La2Pt4Al3Sn [P-4m2, no. 115], neutral platinum vacancy (V_Pt) (site 1 of 3), supercell size: 30 atoms by BEEF-vdW → mean density of states in a window of roughly ±0.4 eV centred on E_F 0.570 states/eV per atom